Computed values

Calculations on Li2BaSiSTe2Se [Cm] with PET-OMat-S (machine-learned potential) yield a volume per atom of 28 Å^3/atom.